formula	space group	system	theory	remark	surface energy σ [J/m2]
HfZr4O10	I4/m	(101) surface, 8.5 Å film	r²SCAN	doubtful: it includes the strain energy of another functional's geometry	1.2
ordered Mg0.25Zn0.75S0.75Se0.25	No. 8	(010) surface plane, film 9.7 angstroms in thickness	GGA-PBEsol	-	0.4
DyFe2Ge2	No. 139	(100) surface plane, film 4.0 angstroms in thickness	MACE-MPA-0 (machine-learned potential)	-	1.4
face-centered cubic Tc	-	(001) surface plane, film 3.9 angstroms in thickness	MACE-MPA-0 (machine-learned potential)	-	2.7